Calculated properties

WMo3Te5Se3 in Pm | PET-OMAD-S (machine-learned potential) (remark: doubtful: it includes the strain energy of another functional's geometry) | formation energy: -0.37 eV/atom
Cd$_{2}$ZnS$_{2}$Se in I$\bar{4}$m2, tetragonal, (100) surface plane, thickness t = 4.1 Å | r2SCAN+D4 | ionization energy: 5.90 eV
LiSr2CoN2 in P42/mnm, neutral Li-on-Co antisite, 24-atom cell, from the pure elements | PBE | formation energy: 0.36 eV
elemental phosphorus (P) in Cmce, orthorhombic | PBE+D3(BJ) | density of states within about 0.4 eV of the Fermi level: 0.080 states/eV per atom
wurtzite GaN in P63mc, (10-10) surface, 5.6 Å film | PBE | ionization energy: 5.69 eV; vs measured: GaN (P63mc): ionisation energy 7.5 eV (p-type; sum of electron affinity and band gap)
Al$_{2}$CS in R3m, rhombohedral, nitrogen incorporated on the carbon sublattice (N$_\text{C}$), at a (0001) biaxial strain of -2% (ordered structure's axes), site fraction 1/7 | PBE (remark: doubtful) | net spin moment of the cell: 0.087 μB | largest spin moment on one atom: 0.001 μB
K$_{2}$TaNbO$_{6}$ in Fm$\bar{3}$m, cubic, molybdenum incorporated on the tantalum sublattice (Mo$_\text{Ta}$), substituted fraction x = 1/4 | PBE | computed widest gap near the Fermi level: 1.236 eV | computed gap between filled and empty levels: 0.000 eV; vs measured: undoped KTa0.5Nb0.5O3 (alloy): band gap 3.6 eV
ScCuS$_{2}$ in P3m1, trigonal, (11$\bar{2}$0) surface plane, thickness t = 5.6 Å | HSE06 | electron affinity: 3.60 eV